Calculated properties

1. H₂O₂/HF(aq) oxidation of GeH₃-H (Ge-H bond), 3 further explicit waters, etchant at 1 mol/L, its parts already together, one-step oxidation: ωB97M-V/SMD//B3LYP-D4 (remark: this method missed its lab check; B3LYP-D4 and ωB97M-V disagree, so the saddle may be misplaced; probably too high, as this functional overestimates saddles with a long O-O bond; ωB97M-V's barriers for Ge and SiGe are far above those from measured etch rates) maximum Gibbs energy rise from the reactants or any minimum to a later transition state at 25 °C 154.2 kJ mol⁻¹, log10(k_Eyring/s⁻¹) per bond at 25 °C with 1 mol/L pre-associated etchant -14.2
2. Sc at the [001] Σ17 (410) symmetric tilt GB in fcc Cu, substituting for Cu, 1.26 solute atoms per nm²: r2SCAN + Landauer transport (remark: this method missed its lab check on pure metals' clean boundaries; may not be converged) RA_doped − RA_clean 0.076 fΩ m², specific resistance 0.205 fΩ m², mean reflection coefficient for electrons 18.9 %, Landauer conductance per unit area 0.9208 ×10¹⁵ S/m²